PBEsol predicts that the (110) surface of Ca₂Ru₃O₈ [C2/m] (slab thickness = 14.9 Å) (remark: doubtful) has an E_vac − E_F of 4.40 eV.

PBEsol+U predicts that Tc replacing Mn (Tc_Mn) in a sheet of Mn₂NiO₈ (1 in every 6 substituted) has an ionization potential of 8.01 eV.

rev-vdW-DF2 predicts that Ga₃Al₃N₅As [P3m1] has a density of states N(E) averaged over approximately E_F ± 0.4 eV of 0.141 states/eV per atom.

r²SCAN gives CaZn₃In₄N₄ [I4mm] (remark: doubtful: the cell and its end members may not have kept one structure) an E_mix (ref. CaInN and ZnInN, both P4/nmm) of 123.3 meV atom⁻¹.

r²SCAN gives the (112̄0) surface of Ba₃Au [R3̄m] (slab thickness = 11.5 Å) an E_surf of 0.42 J m⁻².

MGGAC gives Mg₂SiGeP₂As₂ [C2] a m_e* of 0.37 m₀.

PET-OMat-S (machine-learned potential) gives Fe replacing Ru (Fe_Ru) in YMnRuC₂ [I4̄m2] (1 in every 5 substituted) a substitution energy E_sub of -0.93 eV.

r2SCAN+D3(BJ)+SOC predicts that the (112̄0) surface of In₂GaNSb₂ [P3m1] (slab thickness = 6.2 Å) has an ionization potential of 4.79 eV.

r²SCAN gives the (101̄0) surface of Zr₃IrRh₂Zn₃ [P6̄2m] (slab thickness = 18.8 Å) a mean nearest-neighbour (NN) spacing of 2.639 Å, a film thickness measured between the outermost atomic centers of 16.91 Å and a minimum nearest-neighbour distance of 2.579 Å.

HSE12s+SOC gives the (112̄0) surface of OsTlO₃ [R3̄] (slab thickness = 10.7 Å) an EA of 4.40 eV.

PBEsol predicts that TaW7 [P-4m2] has a density of states N(E) averaged over approximately E_F ± 0.4 eV of 0.498 states/eV per atom and an enthalpy of mixing ΔH_mix with respect to pure Pm3̄n tantalum and Pm3̄n tungsten of -25.25 meV atom⁻¹.

MEAM (force field) predicts that the (110) surface of CoPt₃ [P4/mmm] (slab thickness = 5.8 Å) has an E_surf of 2.30 J m⁻².

MACE-MPA-0 (machine-learned potential) gives the (11-20) surface of SnGe3 [R-3] (15.5 Å film) an E_surf of 0.58 J m⁻².

r²SCAN predicts that a neutral Mg-on-Au antisite defect (Mg_Au) (site 4 of 5) in MgPd₃Au₁₂ [P4/mmm] (simulation box of 32 atoms) has a density of states N(E) averaged over approximately E_F ± 0.4 eV of 0.288 states/eV per atom.

HSE06 predicts that a neutral Cu-on-Ag antisite (site 2 of 4) in Ag7Cu2 [C2/m] (27-atom cell) (remark: doubtful) has a density of states N(E) averaged over approximately E_F ± 0.4 eV of 0.217 states/eV per atom.

r2SCAN+rVV10 gives the (001) surface of Pb₂CdTe₃ [Immm] (slab thickness = 6.6 Å) an E_vac − E_F of 4.34 eV.